compound	symmetry	case	functional	result
ZrTiNi2Ge4	P4mm	-	BEEF-vdW	DOS near EF (about ±0.2 eV) 0.723 states/eV per atom
tetragonal LaNiBi2	P4/nmm	-	optB88-vdW	DOS near EF (about ±0.2 eV) 0.687 states/eV per atom
cubic ordered PuAs0.75P0.25	Pm-3m	+1.5% (001) biaxial strain, out-of-plane dimension fixed	MGGAC	DOS near EF (about ±0.2 eV) 1.048 states/eV per atom; near-EF spin polarization 86.38 %; highest spin moment of any atom 4.919 Bohr magnetons
orthorhombic ordered Ta0.75Nb0.25C	Fmm2	cell parameters taken from NbW3C4	HSE06	DOS near EF (about ±0.2 eV) 0.569 states/eV per atom
tetragonal ScInB2N4	P4/mmm	-	PBEsol	DOS near EF (about ±0.2 eV) 0.197 states/eV per atom; G_VRH 123.3 GPa; Young's modulus E in the Hill approximation 310.6 GPa; elastic stiffness c11 341.8 GPa; elastic stiffness c12 148.2 GPa; elastic stiffness c13 150.5 GPa
hexagonal PdNi5	P-62m	-	r2SCAN	DOS near EF (about ±0.2 eV) 1.455 states/eV per atom; near-EF spin polarization -81.79 %; highest spin moment of any atom 0.768 Bohr magnetons
orthorhombic W4Ir2PtAg	Pmm2	-0.5% biaxial strain parallel to (001)	r2SCAN-L	DOS near EF (about ±0.2 eV) 0.525 states/eV per atom
rhombohedral Cu5Sn	R32	sheared by +0.75% between the [1-100] and [0001] axes	r2SCAN	DOS near EF (about ±0.2 eV) 0.270 states/eV per atom; strain energy Es 0.115 meV per atom; shear component of the stress tensor 0.369 GPa